Simulation summary

Formula	Case	Functional	Remark	Shortest Ru–H bond length [Å]	Longest Ru–H bond length [Å]	d_min(Ru–Ru) [Å]	Longest Ru–Ru bond length [Å]	r(Ru_surf–Si_ads) [Å]
Ru(0001) with 1 ML of H in fcc sites	surface Ru atom (bonded to 4 H and 9 Ru, and to Si of the adsorbate; 0.3 Å above the adsorbate-free surface's top heavy atom; one of 2 alike) beside intact adsorbed SiH2(NEt2)2, surface concentration Γ = 0.63 nm⁻²	r2SCAN+rVV10	at best metastable, as a reacted form is lower	1.67	1.94	2.71	2.87	2.39